Computed values

When hexagonal cesium tin antimonide (CsSnSb) (space group P63mc) is calculated with optPBE-vdW, the mean atomic volume is 43 Å³/atom.
When monoclinic Li2PbSnS2Se2 (space group C2) is calculated with HSE06, the mean atomic volume is 24 Å³/atom.
We ran PBEsol on rhombohedral Pb2Hg3S4Se (space group R3m) and found that its mean atomic volume is 29 Å³/atom.
When CaMg2Ag4 (space group I4/mmm) is calculated with PBEsol, the mean atomic volume is 20 Å³/atom.